First-principles data

the Ca2Ag3In2 (100) surface [C2/m] (thickness t = 10.2 Å) was studied in PBEsol (remark: doubtful: this method may have relaxed the cell to another structure than the given one), where its E_vac − E_F equals 3.20 eV. the Fe4ZnGa (110) surface [C2/m] (thickness t = 14.0 Å) was studied in PBEsol, where its E_vac − E_F equals 4.21 eV. the La2IrPd (010) surface [Amm2] (thickness t = 5.9 Å) was studied in r2SCAN, where its E_vac − E_F equals 3.14 eV. A film with its surfaces parallel to the (100) planes of ScHf2Zn9 (about 8 Å thick, orientation given in the ordered crystal's axes, with silver in place of the outermost zinc) was studied in PBEsol, where its E_vac − E_F equals 4.29 eV. the Hf3Ir2RhAl3 (10-10) surface [P-62m] (thickness t = 12.4 Å) was studied in r²SCAN+rVV10, where its E_vac − E_F equals 4.30 eV. The (100) surface of Fe2PtNi [I4/mmm] (7.3 Å film) was studied in PBEsol, where its E_vac − E_F equals 4.87 eV. the NiAg2Cu4 (11-20) surface [R3m] (thickness t = 5.3 Å) was studied in PBEsol, where its E_vac − E_F equals 4.44 eV. The (100) surface of ZrCoBC [P4/nmm] (5.0 Å film) was studied in PBEsol, where its E_vac − E_F equals 4.37 eV. Within LDA, the Sc3Ga4Ge2 (10-10) surface [P-62m] (thickness t = 5.9 Å) is found to have an E_vac − E_F of 3.65 eV. the SrTl3 (111) surface [Pm-3m] (thickness t = 14.1 Å) was studied in r2SCAN, where its E_vac − E_F equals 3.26 eV. Within PBEsol, the (100) surface of Nb3V5 [Cmmm] (7.8 Å film) is found to have an E_vac − E_F of 3.78 eV. Within r2SCAN, the LaGe (100) surface [Cmcm] (thickness t = 4.5 Å) is found to have an E_vac − E_F of 2.96 eV. Within r2SCAN, the Ti5Ru4Zn (110) surface [P4/mmm] (thickness t = 8.6 Å) is found to have an E_vac − E_F of 4.56 eV. the Ni4ZnO5 (100) surface [C2/m] (thickness t = 4.3 Å) was studied in r2SCAN (remark: not the ground state; doubtful), where its E_vac − E_F equals 6.62 eV. the TiAu2Al (110) surface [Fm-3m] (thickness t = 6.8 Å) was studied in HSE06, where its E_vac − E_F equals 4.54 eV. Within PBEsol, the AgCu (001) surface [P21/m] (thickness t = 6.0 Å) (remark: doubtful) is found to have an E_vac − E_F of 4.52 eV. Within HSE06, the Pd4Au5 (100) surface [I4/mmm] (thickness t = 4.3 Å) is found to have an E_vac − E_F of 4.83 eV. A film with its surfaces parallel to the (010) planes of Sc6SiSe5 (~12 Å thick ({110} of the parent cubic lattice)) was studied in MS-PBEl, where its E_vac − E_F equals 2.77 eV. Within optB88-vdW, the (010) surface of Nb3WMo2 [Cm] (4.8 Å film) is found to have an E_vac − E_F of 3.79 eV. the Ag8Al (100) surface [I4/mmm] (thickness t = 17.1 Å) was studied in HSE06, where its E_vac − E_F equals 4.04 eV. the Ni2AlP (010) surface [P21/c] (thickness t = 8.2 Å) was studied in HISS, where its E_vac − E_F equals 4.81 eV. Within r2SCAN, the (001) surface of ZrGe3 [Cmcm] (5.7 Å film) is found to have an E_vac − E_F of 4.46 eV. the Rh2Au3Zn4 (10-10) surface [P-3m1] (thickness t = 3.7 Å) was studied in HSE06, where its E_vac − E_F equals 4.47 eV. the HfZr4C4N (001) surface [I4/mmm] (thickness t = 11.6 Å) was studied in PBEsol, where its E_vac − E_F equals 3.71 eV.